Computed values

antipolar orthorhombic (Pbca) ZrO2 with N on 3.12% of the anion sites and H on 3.12% of the anion sites, Zr<sub>32</sub>O<sub>60</sub>N<sub>2</sub>H<sub>2</sub> cell at its equilibrium lattice parameters by r2SCAN+rVV10 => effective coordination number of zirconium 6.8, mean bond length around Zr 2.150 angstrom, effective coordination number of oxygen 3.4, mean bond length around O 2.148 angstrom, effective coordination number of nitrogen 4.0, mean bond length around N 2.129 angstrom